First-principles data

formula	case	theory	remark	result
gas-phase reaction Ru(C2H5)Cp(CO)2 + C6H5OH → Ru(OC6H5)(C2H5)(CO)2 + CpH	second reactant: a molecular model of a phenolic hydroxyl; surface modeled: an oxidised carbon mask, or a resist	PBE0-D3(BJ)//ωB97X-D3(BJ)	not checked against measurements; the saddle lies below the separated products; part of the path wasn't followed, so the barrier may be higher	enthalpy barrier at 298 K with respect to the free reactants on the singlet potential energy surface 101.3 kJ/mol
the gas-phase reaction SiHMe3 + NH3 → SiHMe2(NH2) + CH4	-	CCSD(T)//PBE0-D3(BJ)	not checked against measurements; the barrier from the reactants' complex may be much higher	single-step enthalpy of the transition state relative to separated reactants at 298 K 214.3 kJ/mol